Computed values

## tetragonal (P4mm) PbZr0.5Ti0.5O3(001) sandwiched between short-circuited Cr(001) electrodes, 16 cation planes thick, ending in (Zr,Ti)O2 below and PbO above, ordered alloy, bcc Cr strained to fit the film, abrupt single-domain model
r2SCAN+rVV10 results
remark: not checked against measurements
lower principal epitaxial strain of the electrode on the film (tensile positive): 0.0 %
highest eigenvalue of the in-plane strain tensor of the electrode matched to the film (tension positive): 0.0 %

## O-precovered Ru(0001) (0.25 ML, hcp sites, 2×2), C atom (in C13H17HfO; bonded to 3 C and Hf; one of 2 alike) of reacted Hf(MeCp)2Me(OMe) (split into C13H17HfO (on O) and CH3 (on Ru)), at a coverage of 0.57/nm²
PBEsol ΔSCF on r2SCAN+rVV10 geometries results
remark: its lab check passed, but had no case like this; other products may be lower
C 1s binding energy (referenced to the Fermi level, calibrated to one measured line): 284.77 eV

## m-HfO2, Fe interstitial defect (Fe_i), total magnetic moment 4 μB for q = +2 and 3 μB for q = +1
DD-r2SCAN + one-dimensional multiphonon theory with HSE06 coupling results
remark: other routes probably dominate; depends on where the coupling is taken; such values missed their lab check badly, and real capture can be far faster
direct multiphonon-emission cross section for conduction-band electron capture at 300 K, q = +2: 1.8e-23 cm²

## GaP (F-43m) with 6.25% of the Ga atoms replaced by C (1.5×10²¹ cm⁻³), neutral dopants on a regular lattice, r2SCAN cell of the dopant-free crystal, SOC off
HSE06 on r2SCAN geometries results
remark: not checked against measurements; the conduction band edge is ill-defined
doping-induced shift of the lowest sublevel of the split Ec (minority spin, ↓): -0.381 eV
spectral weight (SW) of the lowest-energy minority-spin level arising from CBM splitting: 27 %
energy shift on doping of the second-lowest component of the split conduction band minimum in the minority-spin channel: -0.008 eV
spectral weight of the second-lowest CBM-derived level (minority spin): 55 %
shift upon doping of the third-lowest split CB-edge level, spin-minority: 0.336 eV
minority-spin spectral weight of the third-lowest level of the split bottom of the conduction band: 8 %

## bare (110) face of InP, O atom (bonded to C, and to In of the surface; accepting an H bond from O) of intact adsorbed hexafluoroacetylacetone (enol), at a coverage of 0.68/nm²
PBEsol ΔSCF on r2SCAN+rVV10 geometries results
remark: not checked against measurements
shift in O 1s binding energy from O bonded to C in gaseous Hhfac: -2.80 eV

## Ti2AlN (P63/mmc), B interstitial migration, slowest direction, parallel to [001]
PBEsol + harmonic transition-state theory on rescaled r2SCAN geometries and vibrations results
remark: not checked against measurements
common logarithm of the diffusion constant in m² s⁻¹ at 100 °C: -68.4
common logarithm of the diffusion constant in m² s⁻¹ at 400 °C: -40.3
common logarithm of the diffusion constant in m² s⁻¹ at 800 °C: -27.4
effective activation energy of diffusivity, −kB d(ln D)/d(1/T), at 400 °C: 4.65 eV
base-10 logarithm of the Arrhenius prefactor for diffusion in m²/s at 400 °C: -5.5

## bare Ta(110), surface Ta atom (bonded to 10 Ta, and to Cl of the adsorbate; 0.1 Å above the adsorbate-free surface's top heavy atom; one of 6 alike) beside reacted Cl2 (split into 2 × Cl (on Ta)), coverage 0.81 per nm²
r2SCAN on r2SCAN+rVV10 geometries results
remark: other products may be lower
initial-state Bader charge of Ta (no core hole): 0.08 e
Bader atomic charge q(Ta) in the core-hole final state, hole charge counted: -0.60 e
range of initial-state Ta 4f7/2 core-level shifts among like atoms (max − min): 0.16 eV

## boron adatom on a free-standing trigonal-prismatic (2H) MoSe2 monolayer
rev-vdW-DF2 results
remark: the same atoms are lower as another defect; such values missed their lab check
(0/−) charge transition level above the VBM: 1.56 eV
(0/−) charge transition level below the CBM: -0.07 eV
(0/-1) charge transition level relative to the vacuum level: -3.97 eV